Simulation summary

crystal, symmetry, case, method, remark, result, experimental value
VSn2Se6, P-31m, "sheet, 2 layers", r2SCAN+rVV10, -, work function Φ 5.88 eV, -
Ba₃Se₂Po, #164, "(101̄0) surface, slab thickness = 12.3 Å", HISS+SOC, -, ionization potential (IP) 4.30 eV, -
Sc₂AgGa, #225, "neutral antisite Sc on the Ga sublattice (Sc_{Ga}), 32-atom supercell", N12, -, mean density of states in a window of roughly ±0.4 eV centred on EF 1.096 states/eV per atom, -
K₆Pt₃Ge₂C₁₆N₁₈, #1, pair in the close arrangement, PET-OMAD-S (machine-learned potential), -, pairwise interaction energy ΔE_int (positive = repulsive) -0.015 eV, -
MgRhPtAl, #216, "Cu at the Rh position (Cu_{Rh}), substituted fraction x = 1/8", HSE06, -, mean density of states in a window of roughly ±0.4 eV centred on EF 0.291 states/eV per atom, -
Sc₂Se₃, #166, "two-dimensional (2D) nanosheet, N = 3 layers", HSE06+D3, -, calculated smallest direct gap 2.861 eV, bulk Sc2Se3 (Fddd): band gap 2.13 eV
Sc₄GeS₂, #11, "neutral missing Sc atom (v_{Sc}) (next to 2 Ge, 3 S and 1 Sc), 28-atom supercell, referenced to the pure elements", PBEsol, -, formation enthalpy 2.38 eV, -
Fe3Co6Ni2Pd4, Cm, -, EAM (force field), -, Debye characteristic temperature from elastic data 335.5 K, -
Rh₃Sn₄, #166, "(101̄1) surface, slab thickness = 7.0 Å", PBEsol, -, surface energy 0.97 J m⁻², -
CuAl2-type Ta₂Ni, -, -, TASK, -, mean density of states in a window of roughly ±0.4 eV centred on EF 0.785 states/eV per atom, -
LaNi2Al5, Immm, "Mn substituting for Ni, 1 in 8", LDA, -, mean density of states in a window of roughly ±0.4 eV centred on EF 0.397 states/eV per atom; spin polarization near EF -8.12 %; net spin magnetisation per cell 1.949 μB; max. atomic spin moment ms 2.326 μB, -
Sc₉HfAl₂, #123, "neutral antisite Sc on the Al sublattice (Sc_{Al}), 24-atom supercell", r2SCAN, -, average outward displacement of the defect's nearest neighbors 0.037 Å; maximum host-atom displacement 0.078 Å, -
K2NiF4-type Ca2SiO4, I4/mmm, -, LDA, -, calculated widest gap in the density of states around EF 4.131 eV; calculated HOMO-LUMO energy gap ΔEHL 4.131 eV, -
TiNiGe₂, #129, "(101) surface, slab thickness = 10.1 Å", HSE06, -, calculated bandgap energy 0.00 eV, -
Co₄Cu₇Al, #8, -, r2SCAN, -, mean density of states in a window of roughly ±0.4 eV centred on EF 0.602 states/eV per atom; spin polarization near EF -49.00 %; max. atomic spin moment ms 1.749 μB, -
TiRh₃, #221, "As at the Ti position (As_{Ti}), substituted fraction x = 1/8", optPBE-vdW, doubtful: it includes the strain energy of another functional's geometry, ΔE_sub 2.08 eV, -